formula  symmetry  case  method  remark  result
alpha-Al₂O₃  -  As-for-O substitution (AsO), net spin 0 μB at charge +1 and 1 μB at charge 0  HISS + one-dimensional multiphonon theory with HSE06 coupling  a lower electronic state was found; one vibration describes it poorly; other routes probably dominate; depends on where the coupling is taken; such values missed their lab check badly, and real capture can be far faster  direct multiphonon electron capture cross-section at 300 K, charge state +1 1.8e-21 cm²
additional S atom in a-TaN  -  mean over cells, without zero-point energy  DFT (r2SCAN)  not checked against measurements; the glass itself settled at a site, which makes this unsure; a most stable site has a host atom moved to another place, and a lower one may have been missed; a cell of the glass isn't fully settled; a learned potential made the glass  solution energy per atom at the most stable site relative to triplet S₂ gas -1.79 eV
Si vacancy with added 3 H near the interface of pseudomorphic Si0.75Ge0.25 on Si(001)  -  3.4 Å into the Si from interface 1  hybrid DFT (HSE06)  one site in one model; not checked against measurements  binding energy of 3 H relative to free atoms (positive = bound), in charge state +1 before and after 9.13 eV; binding energy of 3 H relative to free atoms (positive = bound), in charge state -1 before and after 8.91 eV; Eb(3 H), free-atom reference, positive if bound, EF at EC(Si₀.₇₅Ge₀.₂₅) 8.60 eV
reaction H₂O(a) + Cl(a) → HCl(a) + OH(a) on Al-terminated (110) D0₂₃-ZrAl₃  -  -  RPBE//rev-vdW-DF2  -  reaction barrier referenced to the separately adsorbed reactants 0.84 eV
bare Mo(110)  -  C atom (bonded to 2 H, C and P) of intact adsorbed BuPO3H2, coverage 0.65 per nm²  r²SCAN ΔSCF on r²SCAN+rVV10 geometries  not checked against measurements; a charge-transfer final state, so the main line may lie higher  core-level C 1s binding-energy shift (relative to C bonded to 2 H, C and P in gaseous BuPO3H2, after adding the adsorbate-free surface's work function) -0.12 eV; final-state (screening) part of the C 1s shift (relative to C bonded to 2 H, C and P in gaseous BuPO3H2, after adding the adsorbate-free surface's work function) -1.59 eV
amorphous Ga-Zn oxide (Ga:Zn = 1:5)  -  Ga atom (bonded to 4 O; 3.09 Å from the defect) at an O vacancy (charge +2; the missing O was bonded to 1 Ga and 3 Zn; nearest metals Zn at 2.0 Å, Zn at 2.4 Å, Zn at 2.6 Å, Ga at 2.6 Å and Zn at 3.0 Å)  DFT (r2SCAN)  not checked against measurements; a learned potential made the glass; without the cell's charged background, about 0.2 eV higher per unit of positive charge; with the core hole its sign may differ  initial-state gallium 1s core-electron binding energy minus its mean value in the film without defects 0.03 eV; ΔEB(Ga 1s, initial state) with respect to the same site in the defect-free cell 0.25 eV
dissociation of adsorbed CH₃OH into adsorbed CH₃ and adsorbed OH on Rh(111) bearing 1.3 acetylacetonate ligands per nm²  -  1.57 nm² cell, acac: acetylacetonate  rev-vdW-DF2  this method missed its lab check on clean surfaces' barriers; the clean surface's cell may differ in width  ΔEa,app (covered − clean), with gas-phase reference states -0.07 eV
normal Si–Si bond carrying an added S atom close to the Si(001)/SiO₂ interface  -  0.2 Å into the amorphous SiO2 from interface 2  hybrid DFT (HSE06)  one site in one model  net spin polarization N↑ − N↓ in charge state +2 0.00 μ_B; d(S–Si), shortest bond of the S atom, q = +2 2.246 angstrom; intrinsic atomic orbital (IAO) partial charge of S in charge state +2 -0.19 e
non-crystalline In–Ga–Zn oxide with [In]:[Ga]:[Zn] = 2:3:1  -  In atom (bonded to 6 O; 3.90 Å from the defect) at interstitial H (charge -1; as H on metal; nearest metals In at 1.8 Å, Ga at 1.9 Å, In at 2.5 Å, Zn at 2.6 Å and In at 3.2 Å)  DFT (r2SCAN)  such values missed their lab check, which had only other elements; a learned potential made the glass; usually not the lowest form at this charge  C_Q(¹¹⁵In) 194 MHz; η (EFG) 0.74
thermal ALD of CuAl on Al/Cu-terminated η2-CuAl(001) (axes b < c < a) from Cu(acac)2, then Al(N(CH3)2)3, then H2  -  doses: 10 Pa for 2 s then 100 Pa for 10 s then 100 Pa for 10 s, with 5 s purges, acac: acetylacetonate  a mean-field microkinetic model on rev-vdW-DF2 (worse than guessing on published processes)  this model missed its lab check; growth from the precursor alone may be false; the precursor already loosens a ligand as it lands; the model has no sink for the precursor's carbon, so any that stays limits growth; saturation is unsure, as dense layers rebuild the surface; no growth of CuAl, with solid Al2O3 favoured; that may be false, as this functional puts deposition too far uphill; the co-reactant alone keeps depositing its own metal  net per-cycle Al growth at 400 °C 0.013 atoms/nm²; net per-cycle Cu growth at 400 °C 0.029 atoms/nm²
gas-phase dissociation MgCp(CF3) → MgCp + CF3  -  -  r²SCAN-D4//ωB97X-D3(BJ)  not checked against measurements  bond dissociation energy D_0 2.69 eV
antipolar orthorhombic (Pbca) ZrO2 with Ga on 12.5% of the cation sites and compensating vacancies on 3.12% of the O sites  -  clamped to the polar phase's (111) plane at -2% biaxial strain, in its own lowest orientation, one quasi-random Zr28Ga4O62 cell  DFT-PBEsol  not checked against measurements; the monoclinic phase is strongly distorted  energy relative to the monoclinic film 14.9 meV per formula unit
W atom occupying an Zr site in amorphous Cu₅₀Zr₅₀  -  mean over sites  PBEsol on r²SCAN geometries  not checked against measurements; a learned potential made the glass; only 1 site gave a value  substitutional energy with respect to bulk tungsten and bulk zirconium 1.29 eV
non-crystalline In–Ga–Zn oxide with [In]:[Ga]:[Zn] = 5:1:6  -  O atom (bonded to 2 In and 2 Zn; 2.89 Å from the defect) at interstitial H (charge +1; as a hydroxyl; nearest metals Zn at 2.4 Å, Zn at 2.4 Å, In at 2.6 Å, Ga at 2.7 Å and In at 2.9 Å)  HSE06 on r²SCAN geometries  such values missed their lab check; a learned potential made the glass  ¹⁷O quadrupole coupling C_Q (eQV_zz/h) 3.41 MHz
α-cristobalite SiO₂(101) surface with 4.9 single silanol groups per nm²  -  band of the antisymmetric C-H stretch of CH3 bonded to O (2 modes per cell) at the reacting site after the step O-H* + Hf(MeCp)2Me(OMe) → O-Hf(MeCp)Me(OMe)* + MeCpH, 1.6 nm² cell  DFT-PBEsol  such values missed their lab check in r2SCAN+rVV10; the product may have lower forms  intensity-weighted band center in the harmonic approximation 2999 cm⁻¹
In-Ga-O in the amorphous phase (In:Ga at. ratio 1:5)  -  O atom (bonded to 1 In and 2 Ga; 3.22 Å from the defect) at interstitial H (charge -1; as H on metal; nearest metals Ga at 1.6 Å, Ga at 2.3 Å, Ga at 2.4 Å, Ga at 2.8 Å and Ga at 3.0 Å)  HSE06 on r²SCAN geometries  such values missed their lab check; a learned potential made the glass; usually not the lowest form at this charge  ¹⁷O quadrupole coupling C_Q (eQV_zz/h) 5.87 MHz
H₂O* → OH* + H* step on ruthenium(101̄5) carrying 2.4 preadsorbed N,N'-dimethylacetamidinate (Me-amd) ligands per nm²  -  1.69 nm² cell, Me-amd: N,N'-dimethylacetamidinate  rev-vdW-DF2  this method missed its lab check on clean surfaces' barriers  activation energy from the adsorbed reactant 0.64 eV; reverse activation energy relative to the separately adsorbed products 1.33 eV
hexagonal La2O3  P-3m1  N on O's site next to Zr on La's site, charge +3, spin 1/2, on the O site with 4 La at a mean 2.39 Å, about C1 symmetry, nucleus: Zr with 5 O at 2.08 to 2.17 Å and 1 N at 2.25 Å, part of the defect, 2.25 Å from the atom with the most spin  DD-PBE0 on HSE06 geometries  -  e²qQ/h (⁹¹Zr) -35.4 MHz; local spin population from Voronoi analysis -0.002 electrons
bixbyite In₂O₃  -  defect pair of a Mo-for-In substitution and an interstitial F atom (Mo_In–Fᵢ), charge 0, spin 1, on the In site with 6 O at a mean 2.19 Å, about C1 symmetry, nucleus: In with 6 O at 2.13 to 2.22 Å, 3.35 Å from the atom with the most spin  DD-PBE0 on HSE06 geometries  the sign means little, as η is near 1  ¹¹⁵In nuclear quadrupole coupling constant 127 MHz
thermal MoSi₂ ALD on Si-terminated hexagonal MoSi₂(101̄1) using a Mo(C₆H₆)₂/Si₃H₈ pulse sequence  -  doses: 10 Pa for 2 s then 100 Pa for 10 s, with 5 s purges  a mean-field microkinetic model on r²SCAN+rVV10//rev-vdW-DF2 (worse than guessing on published processes)  this model missed its lab check; the model has no sink for the precursor's carbon, so any that stays limits growth; no growth of MoSi2, with solid SiC favoured; that may be false, as this functional puts deposition too far uphill; the lack of growth may be false, as a ligand can't leave in the model  net per-cycle Mo growth at 200 °C 0.00 atoms/nm²; net per-cycle Si growth at 200 °C 0.00 atoms/nm²; net per-cycle Mo growth at 300 °C 0.00 atoms/nm²; net per-cycle Si growth at 300 °C 0.0089 atoms/nm²
In-Ga-O in the amorphous phase (In:Ga at. ratio 3:1)  -  In atom (with a share of the trapped electrons; neighbours O at 2.12, 2.18, 2.19, 2.22 and 2.29 Å; nearest metal In at 3.07 Å; 2.4 Å from the defect) at an O vacancy (charge 0; the missing O was bonded to 4 In; nearest metals In at 1.7 Å, In at 2.2 Å, In at 2.4 Å, In at 2.8 Å and In at 3.3 Å)  LAK ΔSCF on r²SCAN geometries  not checked against measurements; a learned potential made the glass; it may ionize in a larger cell  XPS chemical shift ΔEb of the In 3d level relative to its mean in the defect-free film -0.31 eV
an O vacancy near the interface of Al2O3/SiO2 on Si(001)  -  2.6 Å into the amorphous SiO2 from interface 4, the lower (001) face of Si against SiO2, at a site bonded to 2 Si  hybrid DFT (HSE06)  one site in one model; one charge is only metastable; the defect moves or rebonds away from this site; this method missed its lab check; includes rebonding  ΔQ (+1/0) 13.9 amu^½ Å
Ru-Ti compound RuTi  Pm3̄m, No. 221  vacancy-mediated Ag diffusion, on Ru's site, paired with a vacancy of Ru  DFT (r2SCAN)  -  Bader atomic charge of silver in the transition-state configuration -1.06 e; m_Ag at the TS 0 μ_B; transition-state relaxation volume 5.7 Å3; closest Ag-Ti contact in the saddle-point configuration 2.69 angstrom; closest Ag-Ru contact in the saddle-point configuration 3.04 angstrom
monoclinic ZrO₂  P2₁/c, No. 14  N-for-O substitution (NO), on the O site with 3 Zr neighbours at a mean 2.09 Å, net spin 1 μB at charge +2 and 0 μB at charge +1, in a metastable form at charge +2  DFT (r2SCAN)  one charge is never the lowest (negative U); the host also self-traps holes; such barriers missed their lab check, and real ones can be far lower  classical hole trapping barrier from configuration-coordinate potential energy curves, defect charge +1 before capture 0.00 eV; Marcus barrier for hole capture in charge state +1 0.01 eV